DFT results

Cd₃STe₂ (space group Imm2, No. 44) | r²SCAN | V/N 31.6 Å³ per atom